According to SevenNet-0 (machine-learned potential), ScRhCoIn (space group F-43m) has an E_f of -0.55 eV per atom.

At the DFT (r2SCAN) level, Ca4S3 (space group R-3m) shows an E_f of -2.09 eV per atom.

At the DFT (PBEsol) level, Ba2MgSn2 (space group C2/m) shows an E_f of -0.65 eV per atom.

At the rev-vdW-DF2 level, SrGe2I6 (space group C2/m) shows an E_f of -1.09 eV per atom.

According to hybrid DFT (HSE06), Mn3Rh2Se8 (space group C2/m) (remark: not the ground state) has an E_f of -0.62 eV per atom.

According to revTPSS, Al2WO6 (space group P-31m) (remark: doubtful: it includes the strain energy of another functional's geometry) has an E_f of -2.56 eV per atom.

According to hybrid DFT (HSE06), Ba8Ca (space group I4/mmm) (remark: doubtful: it includes the strain energy of another functional's geometry) has an E_f of 0.02 eV per atom.

According to DFT (r2SCAN), SrZn2Al5 (space group Immm) has an E_f of -0.18 eV per atom.

According to SevenNet-0 (machine-learned potential), Mg2TaN3 (space group C2/c) has an E_f of -1.16 eV per atom.

At the DFT (r2SCAN) level, Co3RhSb8 (space group P1) shows an E_f of -0.21 eV per atom.

According to DFT (PBEsol), Ba2LiAg3In2Ge2 (space group Pmm2) has an E_f of -0.32 eV per atom.

According to rSCAN, HfTi3Ni4Si4 (space group P-43m) (remark: doubtful: it includes the strain energy of another functional's geometry) has an E_f of -0.81 eV per atom.

According to hybrid DFT (HSE06), MgZrN2 (space group I41/amd) has an E_f of -1.49 eV per atom.

At the MS0 level, CdBe2S3 (space group Cc) (remark: doubtful: it includes the strain energy of another functional's geometry) shows an E_f of -0.99 eV per atom.

According to DFT (LDA), SrCa2Te3 (space group P-3m1) (remark: doubtful: it includes the strain energy of another functional's geometry) has an E_f of -1.79 eV per atom.

According to hybrid DFT (HSE06), Y3PdIn5 (space group P-62m) (remark: doubtful: it includes the strain energy of another functional's geometry) has an E_f of -0.75 eV per atom.